## amorphous ternary oxide containing gallium and zinc in a mole ratio of 5 to 1, Ga atom (bonded to 4 O; 3.98 Å from the defect) at an O vacancy (charge 0; the missing O was bonded to 3 Ga; nearest metals Ga at 1.2 Å, Ga at 1.7 Å, Ga at 2.6 Å, Ga at 3.1 Å and Ga at 3.1 Å)
LAK on r2SCAN geometries results
remark: such values missed their lab check; a learned potential made the glass; includes a lasting rearrangement of the glass
quadrupole interaction constant C_Q of the ⁷¹Ga nucleus: 8.4 MHz

## amorphous ternary oxide containing indium and gallium in a mole ratio of 1 to 5, Ga atom (bonded to 4 O; 3.85 Å from the defect) at an O vacancy holding one H (charge -1; as H on metal; the missing O was bonded to 1 In and 2 Ga; nearest metals In at 1.9 Å, Ga at 2.0 Å, Ga at 2.8 Å, Ga at 3.5 Å and Ga at 3.6 Å)
DFT-r2SCAN results
remark: such values missed their lab check; a learned potential made the glass; it may ionize in a larger cell; metals trap two of the electrons, and in HSE06 such forms are almost never as stable as charge +1
quadrupole interaction constant C_Q of the ⁷¹Ga nucleus: -11.8 MHz
quadrupole asymmetry parameter η: 0.63

## amorphous multicomponent oxide with In, Ga and Zn cations in a mole ratio of 1:4:1, Ga atom (bonded to 4 O; 2.52 Å from the defect) at interstitial H (charge -1; as a hydroxyl; nearest metals Ga at 2.5 Å, In at 2.7 Å, In at 2.8 Å, In at 3.2 Å and Ga at 3.2 Å)
DFT-r2SCAN results
remark: such values missed their lab check; a learned potential made the glass; metals trap two of the electrons, and in HSE06 such forms are almost never as stable as charge +1
quadrupole interaction constant C_Q of the ⁷¹Ga nucleus: 11.5 MHz
quadrupole asymmetry parameter η: 0.54

## glassy Ga2O3, Ga atom (bonded to 4 O; 3.76 Å from the defect) at an O vacancy holding two H (charge 0; as two H on metals; the missing O was bonded to 3 Ga; nearest metals Ga at 1.8 Å, Ga at 1.9 Å, Ga at 2.0 Å, Ga at 2.8 Å and Ga at 3.2 Å)
LAK on r2SCAN geometries results
remark: such values missed their lab check; a learned potential made the glass
quadrupole interaction constant C_Q of the ⁷¹Ga nucleus: 16.5 MHz

## amorphous Ga-Zn oxide (Ga:Zn = 2:1), Ga atom (bonded to 4 O; 3.10 Å from the defect) at interstitial H (charge -1; as H on metal; nearest metals Ga at 1.6 Å, Ga at 2.0 Å, Ga at 2.5 Å, Ga at 3.1 Å and Zn at 3.4 Å)
LAK on r2SCAN geometries results
remark: such values missed their lab check; a learned potential made the glass; usually not the lowest form at this charge
quadrupole interaction constant C_Q of the ⁷¹Ga nucleus: -13.2 MHz

## amorphous ternary oxide containing indium and gallium in a mole ratio of 1 to 2, Ga atom (bonded to 4 O; 3.22 Å from the defect) at an O vacancy (charge +2; the missing O was bonded to 3 Ga; nearest metals Ga at 2.2 Å, Ga at 2.6 Å, Ga at 2.6 Å, Ga at 3.1 Å and Ga at 3.2 Å)
HSE06 on r2SCAN geometries results
remark: such values missed their lab check; a learned potential made the glass; includes a lasting rearrangement of the glass
quadrupole interaction constant C_Q of the ⁷¹Ga nucleus: 22.3 MHz